HSE06-D3(BJ)//r2SCAN+rVV10 predicts that the reaction BuPO3H2 → PC4H10O3* + H* (BuPO3H2 = butylphosphonic acid) on amorphous HfO₂ with 6.7 OH/nm² (1.19 nm² cell) (remark: not checked against measurements; one patch of a glass that a learned potential made) has a reaction energy (from the separated reactants to the adsorbed products) of -2.59 eV.
LAK predicts that Rb2Au3 [Immm] (r2SCAN structure, axes a < b < c) has a ballistic conductance per area (across the (001) plane) of 0.104 ×10¹⁵ S/m², a ballistic conductance per area (across the (100) plane) of 0.251 ×10¹⁵ S/m², a ballistic conductance per area (across the (010) plane) of 0.259 ×10¹⁵ S/m², a ballistic conductance per area (across the (110) plane) of 0.301 ×10¹⁵ S/m², a ballistic conductance per area (across the (101) plane) of 0.243 ×10¹⁵ S/m² and a ballistic conductance per area (across the (011) plane) of 0.245 ×10¹⁵ S/m².
harmonic transition-state theory on RPBE//rev-vdW-DF2 gives the reaction HCOOH* → COOH* + H* on Co(0001) (remark: the barrier may be far too high, as the path may not begin at the reactant's lowest pose) a log10 of the forward rate constant in s⁻¹ (200 °C) of 5.4, a log10 of the forward rate constant in s⁻¹ (300 °C) of 6.5, a log10 of the forward rate constant in s⁻¹ (400 °C) of 7.4, a log10 of the backward rate constant in s⁻¹ (300 °C, per site at unit coverages) of 5.3 and a log10 of the reaction probability per collision from the gas (300 °C) of -9.7.
r2SCAN+rVV10 gives Mg-doped polar orthorhombic ZrO₂ (Pca2₁) with Mg on 3.12% of cation sites and charge-compensating vacancies on 1.56% of O sites ((111) film at 0% biaxial strain, one quasi-random Zr31MgO63 cell, uniform polarization reversal through the tetragonal structure) (remark: this method missed its lab check; real films switch at far lower fields) an intrinsic coercive field from the path's steepest slope (forward) of 8.9 MV/cm and an intrinsic coercive field from the path's steepest slope (backward) of 7.1 MV/cm.
r2SCAN meta-GGA gives an In atom (bonded to 6 O; 3.91 Å from the defect) at interstitial H (charge -1; as a hydroxyl; nearest metals Ga at 2.4 Å, Ga at 2.7 Å, In at 2.7 Å, Ga at 2.8 Å and Ga at 3.1 Å) in amorphous phase of In-Ga-Zn-O with 2:1:1 cation stoichiometry (remark: not checked against measurements; a learned potential made the glass; the structure isn't a minimum in HSE06; it may ionize in a larger cell; metals trap two of the electrons, and in HSE06 such forms are almost never as stable as charge +1; without the cell's charged background, about 0.2 eV higher per unit of positive charge; with the core hole its sign may differ) an initial-state In 1s binding-energy shift (relative to its element's mean in the defect-free film) of -0.01 eV and an initial-state In 1s binding-energy shift (relative to the same atom without the defect) of -0.28 eV.
r2SCAN+rVV10 predicts that the reaction SiH2Cl2(g) → SiH2Cl* + Cl* (dissociative adsorption) at the two atoms of one dimer (bare Si and bare Si) on Si(001)-(2×1):H surface, apart from the reacting sites (2.36 nm² cell) has a zero-point correction to the activation barrier (from the adsorbed state) of -0.01 eV, a zero-point correction to the transition-state energy (relative to the separated reactants) of 0.00 eV, a zero-point correction to the adsorption energy before reaction of 0.01 eV and a zero-point correction to the reaction energy (from the separated reactants to the product) of 0.02 eV.
dielectric-dependent range-separated hybrid r2SCAN gives freestanding monolayer h-BN with Ti substituted at the N site (remark: the same atoms are lower as another defect; such values missed their lab check) a transition level above valence band (+2/+1) of 0.69 eV, a transition level relative to the vacuum level (+2/+1) of -7.15 eV, a transition level above valence band (+1/0) of 3.15 eV, a transition level relative to the vacuum level (+1/0) of -4.70 eV, a transition level above valence band (0/-1) of 5.67 eV and a transition level relative to the vacuum level (0/-1) of -2.18 eV.
ωB97M-V without VV10//ωB97X-D3(BJ) gives gaseous NbFCl (name: chlorofluoroniobium) (remark: not checked against measurements) a mean static electronic polarizability of 9.34 Å³.